{"formula": "lead titanium tin oxide (Pb2TiSnO6)", "sg": "I4mm", "xc": "LDA", "theoretical energy band gap [eV]": 2.31}